[HISS] interstitial O in non-crystalline In-Ga oxide of metal ratio In:Ga = 3:1, at a site where it rests at charge 0 as a peroxide ion, with O bonded to Ga at 2.03 Å, Ga at 2.03 Å, In at 2.22 Å, and O bonded to In at 2.25 Å, In at 2.29 Å (remark: a learned potential made the glass; not checked against measurements, and a related check on crystals missed; a single hole may be bound too weakly; one site in one model): defect correlation energy U_eff = -1.36 eV